Computed values

- polar o-phase (Pca21) ZrO₂ (011) film with 8 layers of metal ions and vacuum on both sides, polar axis: c, adsorbed HF: 1 per face, cell area: 38 Å²: r2SCAN+rVV10 (remark: not checked against measurements; it may have no barrier to the lower form; only metastable) cation sublattice layer spacing L7–L8 (L1 at the positive face of the polarization P) 1.591 Å